BiIn2RuO8 in Cmmm / r2SCAN / average second-order on-site IFC of Bi atoms: 357 N/m / average second-order on-site IFC of In atoms: 247 N/m / average second-order on-site IFC of Ru atoms: 565 N/m / average second-order on-site IFC of O atoms: 194 N/m
vysotskite (PdS) in P42/m / r2SCAN / average second-order on-site IFC of Pd atoms: 184 N/m / average second-order on-site IFC of S atoms: 199 N/m
BiCu2F6 in C2/m / r2SCAN / average second-order on-site IFC of Bi atoms: 157 N/m / average second-order on-site IFC of Cu atoms: 132 N/m / average second-order on-site IFC of F atoms: 73 N/m
CoPdPt2O6 in Cmmm / r2SCAN+U / average second-order on-site IFC of Co atoms: 114 N/m / average second-order on-site IFC of Pd atoms: 414 N/m / average second-order on-site IFC of Pt atoms: 661 N/m / average second-order on-site IFC of O atoms: 285 N/m